Computed values

Compound & Symmetry & Case & Theory & Remark & Result \\
\hline
Ru & Fm-3m & V on Ru's site at the coherent twin boundary on (111) & r²SCAN & not checked against measurements; the reference site may not be converged & E_seg at the site nearest the fault plane, negative for binding -0.116 eV \\
GaN & P63mc & Si on Ga's site at the inversion domain boundary of the type IDB* on (10-10), charge +1 & r²SCAN & not checked against measurements & E_seg at the site nearest the fault plane, negative for binding -0.022 eV; minimum segregation energy among sites near the fault, negative if attractive -0.183 eV \\
SiC (silicon carbide) & F-43m & V substituting for Si at the (110) antiphase boundary, after sliding sideways from the ideal structure, charge +1 & PBEsol on r²SCAN geometries & not checked against measurements & E_seg at the site nearest the fault plane, negative for binding -0.097 eV; minimum segregation energy among sites near the fault, negative if attractive -0.413 eV \\
Si (silicon) & Fd-3m & He in an interstitial site at the coherent twin boundary with (111) twin plane, charge 0 & PBEsol on rescaled r²SCAN geometries (VASP) & not checked against measurements & minimum segregation energy over the fault sites (E_seg < 0 when bound) -0.300 eV \\
NiAl (nickel monoaluminide) & Pm-3m & Co substituting for Ni at the (110) antiphase boundary, with a shift of 1/2[1-11], after sliding sideways from the ideal structure & r²SCAN & not checked against measurements & E_seg at the site nearest the fault plane, negative for binding 0.151 eV; minimum segregation energy among sites near the fault, negative if attractive -0.014 eV \\
RuAl & Pm-3m & Co on Ru's site at the top of the slip by [001] on (110) & RPBE on r²SCAN geometries & not checked against measurements; the reference site may not be converged; the straight path's top, though a path that relaxes sideways is lower & E_seg at the site nearest the fault plane, negative for binding 0.253 eV; minimum segregation energy among sites near the fault, negative if attractive -0.005 eV \\
Ge (germanium) & Fd-3m & antimony on a germanium site at a coherent twin boundary (CTB) on (111), charge 0, with its carrier, as in a heavily doped crystal & r²SCAN (VASP) & not checked against measurements & E_seg at the site nearest the fault plane, negative for binding -0.057 eV \\
InN (indium(III) nitride) & P6₃mc & nitrogen vacancy at the (10-10) IDB* inversion domain boundary, charge +1 & PBEsol on r²SCAN geometries & not checked against measurements & E_seg at the site nearest the fault plane, negative for binding -0.205 eV \\